Simulation summary

SrAl2(PO4)2F2 (P212121, no. 19), neutral P vacancy, 4a site (0.03, 0.53, 0.5), P-rich conditions by r²SCAN => unrelaxed formation energy 17.15 eV, change of net moment 1 μB